Calculated properties

Task: estimate the DFT (PBEsol) result for ordered GaAs0.5Sb0.5 in R3m, no. 160 (+3% uniaxial strain along [0001]).
Answer: V/N 26.1 Å^3/atom

Q: What does PBE+D3(BJ) give for MoWS2Te2 in P-6m2, no. 187?
A: The V/N is 20.4 Å^3/atom.